DFT results

When silver aluminum ditelluride (AgAlTe<sub>2</sub>) (I-42d) (under uniaxial strain of -0.8% in the [110] direction) is calculated with DFT (r2SCAN), the unit-cell parameter a is 6.350 Å, the lattice parameter c is 12.16 Å, the density is 5.283 g/cc, the average nearest-neighbor distance is 2.672 Å, the shortest Te–X distance (X in the first shell) is 2.632 Å and the largest Te–ligand distance in the first coordination shell is 2.796 Å. Experimentally, unstrained AgAlTe2 (chalcopyrite, I-42d) has a = 6.309, c = 11.85 Å (298 K).

When MnS2 (Pa-3) is calculated with MACE-MPA-0 (machine-learned potential), the cell volume per atom is 13.7 Å3/atom.